SevenNet-l3i5+D3(BJ) (machine-learned potential) gives Cl$_2$FHSr$_2$ [P-4m2, tetragonal] (remark: without LO-TO splitting) a top optical phonon of 980 cm-1.

MACE-MPA-0 (machine-learned potential) gives LaAuZnGa2 [I-4m2] (remark: without LO-TO splitting) a top optical phonon of 208 cm-1.

SevenNet-0+D3(BJ) (machine-learned potential) gives F$_8$HfZr$_3$ [R3m, rhombohedral] (remark: without LO-TO splitting) a top optical phonon of 506 cm-1.

r²SCAN predicts that AlCo$_2$Cu [Fmmm, orthorhombic] has a lattice constant a of 5.152 Å, a lattice constant b of 5.155 Å, a lattice constant c of 7.086 Å, a density of 7.356 g/cm³, a mean distance to the nearest neighbour of 2.541 Å and a mean distance from Cu to its 12 nearest neighbours of 2.553 Å.

GGA-PBEsol predicts that Cu$_2$Nb$_3$ [I4/mmm, tetragonal] (4 GPa) has a density of states within about 0.2 eV of the Fermi level of 0.608 states/eV per atom.

r2SCAN+SOC gives Al$_2$CuMo [Pmmm, orthorhombic] (using the MoPt$_2$Cu cell parameters) a density of states within about 0.2 eV of the Fermi level of 0.568 states/eV per atom and a mean Fermi velocity of 4.744 10⁵ m/s.

GGA-PBEsol predicts that K2AuF [R-3m] has a bulk modulus of 20 GPa.

rev-vdW-DF2 gives Cd$_4$MgTe$_5$ [R-3m, rhombohedral] (remark: doubtful: it includes the strain energy of another functional's geometry) an energy of formation of -0.38 eV/atom.